Formula & Symmetry & System & Theory & Remark & Result \\
\hline
polar Pca2₁ phase of ZrO$_2$ with 6.25 cat.% Ba and compensating vacancies on 3.12% of O sites & - & (111) film, -2% biaxial strain, one Zr$_{30}$Ba$_2$O$_{62}$ SQS & r²SCAN & not checked against measurements & mean static permittivity (at fixed strain) 26.7; static permittivity normal to the film (at fixed strain) 29.9; mean optical permittivity 4.96; static permittivity along the long axis a (at fixed strain) 22.2; static permittivity along b (at fixed strain) 25.1; static permittivity along the polar axis c (at fixed strain) 32.9 \\
gas-phase reaction SnF2(OH)2 → SnF(OH)2 + F & - & - & ωB97M(2)//PBE0-D3(BJ) & - & bond dissociation enthalpy at 298 K 463.9 kJ/mol \\
elementary reaction Al(CH$_3$)$_3$* → Al(CH$_3$)$_2$* + CH$_3$* on the Al-terminated (001) surface of θ-phase CuAl$_2$ with chlorine preadsorbed at 5.5 atoms/nm² & - & in-plane cell area 1.46 nm² & r2SCAN+rVV10//rev-vdW-DF2 & the same calculation in rev-vdW-DF2 missed its lab check on clean surfaces' barriers; the surface itself rearranges; the layer rearranges into a higher form than its reference, and a lower one may exist & activation barrier from the adsorbed reactant 0.83 eV; energy of the transition state relative to the gas-phase reactant -0.16 eV \\
[Ru(HO$_2$)$_2$(H$_2$O)$_4$]⁺ in aqueous solution & - & octahedral, doublet, ligand bound by 2 O, protonated at O ×2; ligand, in any protonation state: peroxide & ωB97M-V/SMD//B3LYP-D4 with no outer waters & - & intrinsic atomic orbital charge on Ru 1.29 e; mean intrinsic atomic orbital charge per HO2 ligand -0.47 e; mean intrinsic atomic orbital charge per water ligand 0.17 e; intrinsic atomic orbital charge on the most positive H 0.442 e; spin population on Ru 0.83 \\
Σ3 (771)/(113)[1-10] asymmetric tilt GB in B1-MgO & - & - & r²SCAN & - & shortest Mg-Mg distance 2.55 Å; shortest Mg-O distance 1.86 Å; shortest O-O distance 2.80 Å \\
non-crystalline Si$_3$N$_4$ with 4.3 surface NH$_2$ and 4.3 surface NH per square nanometer & - & reaction OctPO3H2 → C8H18O3P* + H* (by O-H scission, opening one of the surface's Si-N bonds; OctPO3H2 = octylphosphonic acid), A = 2.33 nm² per cell & rev-vdW-DF2//r2SCAN+rVV10 & not checked against measurements; its edge-sharing tetrahedra may be unusually reactive; one patch of a glass that a learned potential made; the slab has a lower form & reaction energy (from the separated reactants to the adsorbed products) -1.88 eV \\
amorphous InGaZnO4 (cooled at 270 K/ps) & - & O atom (bonded to 1 Ga and 2 Zn at 1.87 to 1.93 Å), defect-free, quenched sample 8 & LAK on r2SCAN geometries & such values missed their lab check; a learned potential made the glass & quadrupole coupling C_Q of ¹⁷O 4.03 MHz \\
SiCl$_2$F* dissociation to SiCl$_2$* + F* over the Ru/Si-terminated CsCl-type RuSi(110) slab & - & - & r2SCAN+rVV10//rev-vdW-DF2 & the same calculation in rev-vdW-DF2 missed its lab check & activation barrier from the adsorbed reactant 1.24 eV \\
Fe(CO)$_2$⁺ + Br + 2e⁻ channel in electron ionization of gaseous FeBr(CO)$_2$ & - & - & CCSD(T)//ωB97X-D3(BJ) & not checked against measurements; a ground state's spin is unsure & thermochemical threshold energy at 0 K 10.09 eV \\
CH$_3$C(CH$_2$)NCHC(a) → CH$_3$C(CH)NCHC(a) + H(a) on the Si-terminated (111) face of CoSi$_2$ & - & - & optB88-vdW//rev-vdW-DF2 & the same calculation in rev-vdW-DF2 missed its lab check & activation barrier from the adsorbed reactant 0.25 eV \\
OH-terminated α-cristobalite SiO$_2$(101) bearing 4.9 single Si–OH groups per square nanometer & - & C atom (in C7H12NOZr; bonded to 3 H and N; one of 2 alike) of the adsorbed product of the step O-Zr(C5H5)(NMe2)2* + H2O → O-Zr(C5H5)(NMe2)(OH)* + HNMe2 (earlier: ZrCp(NMe2)3 binds at O-H and loses NMe2 as HNMe2), adsorbed at an areal density of 0.61/nm² & r2SCAN on r2SCAN+rVV10 geometries & the product may have lower forms & Bader charge of C (ground state) 0.40 e; Bader charge of C (with the core hole, counting its charge) -0.76 e; adsorbate's gain of Bader electrons with the core hole (which overstates the charge transfer) 0.09; range of the initial-state C 1s shifts over the like atoms (highest less lowest) 0.08 eV \\
Ru_i in amorphous Al$_3$O$_3$N & - & charge state q = +1, lowest-energy site per supercell, averaged over supercells & r²SCAN & this method missed its lab check; a learned potential made the glass & distance from Ru to its nearest atom 2.12 Å \\
elementary step Ta(CO)$_4$* + * → Ta(CO)$_3$* + CO* on Si-terminated TaSi$_2$(10-12) & - & - & harmonic transition-state theory on RPBE//rev-vdW-DF2 & the surface itself rearranges; the barrier may be too low, as DFT didn't follow the whole path & log10 of the forward rate constant in s⁻¹ (200 °C) 13.0; log10 of the forward rate constant in s⁻¹ (300 °C) 13.1; log10 of the forward rate constant in s⁻¹ (400 °C) 13.1 \\
zinc-blende GeSi & - & Mg$_\text{i}$ defect, ordered approximant, net defect charge +2 e & HSE & - & on-site force constant of Mg (in any direction) 7.4 eV/Å² \\
atomic F adsorbed on Si-terminated IrSi(011) (axes b < a < c) precovered with 5.7 F per nm² & - & in-plane cell area 1.57 nm² & r2SCAN+rVV10//rev-vdW-DF2 & the same calculation in rev-vdW-DF2 missed its lab check on clean surfaces; the surface itself rearranges; an adsorbed state may be short-lived & adsorption energy (negative if bound) -4.10 eV; change in adsorption energy from the clean surface (positive if weaker) 1.39 eV \\
InAs (indium arsenide) & - & S$_\text{As}$ defect, chemical potentials referenced to the elemental phases & rev-vdW-DF2 with HSE06 band edges & not checked against measurements & formation energy with Fermi level in mid gap -0.94 eV; most stable charge with Fermi level in mid gap 1 e \\
Zr-alloyed SrTiO$_3$ perovskite with 1 Zr on the Ti sublattice per 4 formula units & - & P1 film in (001) orientation, epitaxial strain η = 0%, pseudocubic axes chosen so that a ≤ b, one domain, lattice vectors held fixed, T = 0 K & r2SCAN+rVV10 with PBEsol's Born charges and ε∞ & this method missed its lab check; for one orientation of the dopants; the cell is polar, so this may be a frozen ferroelectric's response; r2SCAN+rVV10 missed a lab check of how strain shifts anatase's soft mode; omits the quantum motion that keeps real SrTiO3 non-polar & polarization induced by 1 MV/cm (normal to the film, in the softer sense) 4.90 μC/cm²; energy density stored at 1 MV/cm (normal to the film, in the softer sense) 2.59 J/cm³ \\
RuTi & Pm-3m, no. 221 & W$_\text{Ti}$ defect, Δμ$_i$ ≤ 0 and vacancy E$_f$ ≥ 0 as the only bounds on the rich limits, no limits from other compounds & PBEsol on r2SCAN geometries & not checked against measurements & solution energy (Ru-rich, W from bulk W) 0.25 eV; solution energy (Ti-rich, W from bulk W) 1.75 eV \\
Ni$_3$Si (trinickel silicide) & Pm-3m, no. 221 & diffusion of interstitial B, B$_2$H$_6$ and H$_2$ partial pressures of 1 bar each, dilute-solution approximation, compound formation neglected & PBEsol + harmonic transition-state theory on rescaled r2SCAN geometries and vibrations & not checked against measurements & log10 of the permeability in atoms/(m s) (100 °C) -1.8 \\
isolated Au adatom on H-terminated Si(100)-(2×1) (one H per dimer atom) & - & - & r2SCAN+rVV10 & - & distance to the nearest Si atom (at its lowest site) 2.36 Å; height above the clean surface's outermost atom (at its lowest site) -0.05 Å; Bader charge (at its lowest site) -0.84 e; magnitude of its Hirshfeld spin moment (at its lowest site) 0.32 μB \\
otherwise H-saturated 4H-SiC(000-1) & - & reaction BH2* → BH* + H* (decomposition of an adsorbed fragment; the group's H moves to a surface C atom that is two bonds from its site) at two neighbouring top atoms (C-BH2 and bare C), A = 0.98 nm² per surface cell & r2SCAN+rVV10 & - & Bader charge of the reacting C atom at the transition state -2.36 e; Bader charge of the reacting B atom at the transition state 1.51 e; Bader charge of the reacting H atom at the transition state -0.05 e \\
dissociative attachment process e + PF$_5$ → F + PF$_4$⁻ in the gas phase & - & - & PBE0-D3(BJ)//ωB97X-D3(BJ) & not checked against measurements & thermochemical threshold energy at 0 K 2.49 eV \\
HCN adsorbate on a Mo/Si-terminated (110) slab of tetragonal MoSi$_2$ & - & - & detailed balance with unit sticking on optB88-vdW//rev-vdW-DF2 & the same calculation in rev-vdW-DF2 missed its lab check on binding energies & log10 of the desorption rate constant in s⁻¹ (200 °C) -4.8; log10 of the desorption rate constant in s⁻¹ (300 °C) -1.0; log10 of the desorption rate constant in s⁻¹ (400 °C) 1.8 \\
bare (100) face of TiC & - & reaction SiMe3(NMe2) → C5H14NSi* + H* (by C-H scission; SiMe3(NMe2) = (dimethylamino)trimethylsilane), A = 1.21 nm² per cell & RPBE//r2SCAN+rVV10 & r2SCAN+rVV10 missed its lab check on barriers & activation barrier (from the adsorbed state) 1.23 eV; transition-state energy (relative to the separated reactants) 1.83 eV \\
layered hexagonal phase of GaN with a gadolinium cation fraction of 50%, constrained to stay flat & - & fully relaxed Ga$_{24}$Gd$_{24}$N$_{48}$ supercell, one special quasi-random structure & r2SCAN+rVV10 & not checked against measurements & lattice constant a 3.689 Å; lattice constant c 4.942 Å \\
the reaction CH3Cl* → CH3* + Cl* on Al-terminated Al3Ta(110) & - & - & optB88-vdW//rev-vdW-DF2 & not checked against measurements & reaction energy (each species adsorbed separately) -1.87 eV \\
the reaction CH2CCHCH* → CH2CCHC* + H* on Si-terminated PtSi(011) (axes b < a < c) & - & - & r2SCAN+rVV10//rev-vdW-DF2 & the same calculation in rev-vdW-DF2 missed its lab check & activation barrier from the adsorbed reactant 2.42 eV \\
gas-phase ion-pair formation e⁻ + Mo(NtBu)F → MoF⁻ + NtBu⁺ (rearranged) + e⁻ & - & - & ωB97M-V//ωB97X-D3(BJ) & not checked against measurements; a ground state's spin is unsure & thermochemical threshold energy at 0 K 9.79 eV \\
wurtzite AlN with substitutional Mg on 6.25% of cations, charge-compensated by N vacancies on 2.08% of the N sublattice & - & σ = 0, monodomain, single SQS configuration, Al$_{45}$Mg$_3$N$_{47}$ & DFT-LDA & not checked against measurements & piezoelectric constant e33 1.76 C/m²; piezoelectric constant e31 -0.63 C/m²; piezoelectric constant e15 -0.37 C/m²; piezoelectric constant e31,f of a clamped film -1.22 C/m² \\
ion-pair production in the gas phase (e + TaF$_5$(CO) → CO⁺ + TaF$_5$⁻ + e) & - & - & PBE0-D3(BJ)//ωB97X-D3(BJ) & not checked against measurements & thermochemical threshold energy at 0 K 13.26 eV \\
gaseous cyclohexene & - & C atom (bonded to 2 H and 2 C; C-C 1.53 Å; one of 2 alike), isolated, in vacuum & PBEsol ΔSCF on r2SCAN+rVV10 geometries & - & core-level C 1s binding energy (from the vacuum level, calibrated to one measured line) 290.50 eV; core-level C 1s binding-energy shift (relative to C bonded to 4 H in gaseous CH4) -0.34 eV \\
TiSi$_2$ (titanium disilicide) & Fddd, no. 70 & (001) stacking fault, shift vector 1/4[110], axes chosen so that b is shortest, a intermediate and c longest & LDA on r2SCAN geometries & the same calculation in r2SCAN missed its lab check & fault energy 197 mJ/m² \\